Crystal	Symmetry	Case	Method	Remark	Result
AlBP2	#115	-	PBE+rVV10L	-	maximum zone-centre vibrational frequency of the computational cell 658.9 cm^-1
SnHfSiO6	#3	-	DFT-PBEsol	-	maximum zone-centre vibrational frequency of the computational cell 1038 cm^-1
GaBNP	P3m1	-	PET-MAD-S 1.6 (machine-learned potential)	-	maximum zone-centre vibrational frequency of the computational cell 852.0 cm^-1
zinc-blende GeC	-	-	DFT-PBE	-	maximum zone-centre vibrational frequency of the computational cell 726.8 cm^-1; mixing energy relative to Ge and C in the Fd-3m structure 371.6 meV atom⁻¹
Cs4CaPbSn2Br12	I4/mmm	-	PET-OMAD-S (machine-learned potential)	-	maximum zone-centre vibrational frequency of the computational cell 200.4 cm^-1
Ba2MnCoO6	#164	-	PET-OMat-S (machine-learned potential)	-	maximum zone-centre vibrational frequency of the computational cell 630.0 cm^-1
HfTiO4	#125	-	DFT-PBE	-	maximum zone-centre vibrational frequency of the computational cell 732.1 cm^-1
SiGe3	#115	-	DFT (r2SCAN)	-	maximum zone-centre vibrational frequency of the computational cell 404.9 cm^-1; mixing energy relative to Si and Ge in the Fd-3m structure 13.19 meV atom⁻¹
Cd2TeS	#115	-	Stillinger-Weber (force field)	-	maximum zone-centre vibrational frequency of the computational cell 362.5 cm^-1; mixing energy relative to CdTe and CdS in the F-43m structure 37.15 meV atom⁻¹
CuAgI2	#115	-	WC	-	maximum zone-centre vibrational frequency of the computational cell 160.6 cm^-1
Pb4HfZrSn2O12	#38	-	MACE-MPA-0+D3(BJ) (machine-learned potential)	-	maximum zone-centre vibrational frequency of the computational cell 794.0 cm^-1
wurtzite AlP	P63mc	-	DFT-PBE	-	maximum zone-centre vibrational frequency of the computational cell 425.6 cm^-1
Si	P43212	-	DFT-PBEsol	-	maximum zone-centre vibrational frequency of the computational cell 507.0 cm^-1
Si3Ge	P-4m2	-	DFT-PBEsol	-	maximum zone-centre vibrational frequency of the computational cell 486.0 cm^-1; mixing energy relative to Si and Ge in the Fd-3m structure 14.03 meV atom⁻¹
Ba4HfZrSi4O16	P4	-	SevenNet-0 (machine-learned potential)	-	maximum zone-centre vibrational frequency of the computational cell 1000 cm^-1; mixing energy relative to Ba2HfSi2O8 and Ba2ZrSi2O8 in the P4bm structure -0.108 meV atom⁻¹
ScAl3N4	#221	-	SevenNet-0 (machine-learned potential)	-	maximum zone-centre vibrational frequency of the computational cell 713.4 cm^-1; mixing energy relative to ScN and AlN in the Fm-3m structure 156.0 meV atom⁻¹
Cd4TeSe3	#215	-	DFT (LDA)	-	maximum zone-centre vibrational frequency of the computational cell 185.9 cm^-1; mixing energy relative to CdSe and CdTe in the F-43m structure 11.07 meV atom⁻¹
BiInSTe2	#8	-	SevenNet-l3i5+D3(BJ) (machine-learned potential)	-	maximum zone-centre vibrational frequency of the computational cell 176.9 cm^-1
HfZrP2I2	#6	-	r2SCAN+D3(BJ)-ATM	-	maximum zone-centre vibrational frequency of the computational cell 335.4 cm^-1
In4SbAs3	P-43m	-	DFT-PBE	doubtful	maximum zone-centre vibrational frequency of the computational cell 192.3 cm^-1
Cs2PdHgI3Cl3	#42	-	SevenNet-0 (machine-learned potential)	-	maximum zone-centre vibrational frequency of the computational cell 292.7 cm^-1
Cd4Te3Se	#215	-	BLYP	-	maximum zone-centre vibrational frequency of the computational cell 155.6 cm^-1; mixing energy relative to CdTe and CdSe in the F-43m structure 10.88 meV atom⁻¹
MgVPO6	Cm	-	PET-MAD-S 1.6 (machine-learned potential)	-	maximum zone-centre vibrational frequency of the computational cell 1212 cm^-1
In3PAs2	#44	-	DFT-PBE	-	maximum zone-centre vibrational frequency of the computational cell 292.3 cm^-1
Cd2SeS	P-4m2	-	revPBE+D3(BJ)	-	maximum zone-centre vibrational frequency of the computational cell 277.4 cm^-1; mixing energy relative to CdSe and CdS in the F-43m structure 4.725 meV atom⁻¹
HfO2	#137	-	DFT-PBEsol	-	maximum zone-centre vibrational frequency of the computational cell 701.9 cm^-1
BaSrH3NO6	P-6	-	DFT-PBE	-	maximum zone-centre vibrational frequency of the computational cell 3699 cm^-1
Mg3SbAsP4	#215	-	PET-MAD-S 1.6 (machine-learned potential)	-	maximum zone-centre vibrational frequency of the computational cell 334.6 cm^-1
ZnCdTe2	P-4m2	-	Stillinger-Weber (force field)	-	maximum zone-centre vibrational frequency of the computational cell 261.6 cm^-1; mixing energy relative to CdTe and ZnTe in the F-43m structure 10.39 meV atom⁻¹
Ge2BiSbTe2Se3	#8	-	SevenNet-0 (machine-learned potential)	-	maximum zone-centre vibrational frequency of the computational cell 168.7 cm^-1
HfZrSe6	-	sheet	PET-MAD-S 1.6 (machine-learned potential)	-	maximum zone-centre vibrational frequency of the computational cell 305.9 cm^-1; mixing energy relative to isostructural ZrSe3 and HfSe3 sheets 0.634 meV atom⁻¹
AlSb	#216	-	PET-OMat-S (machine-learned potential)	-	maximum zone-centre vibrational frequency of the computational cell 330.1 cm^-1